{"compound": "pyrite-type PtSb2", "space_group": "Pa-3", "system": "elements: metals", "method": "r2SCAN+rVV10", "formation energy of the most stable exchange antisite pair [eV]": 3.93}
{"compound": "HfPt5Al", "space_group": "P4/mmm", "method": "r2SCAN", "ΔHf [eV/atom]": -1.03}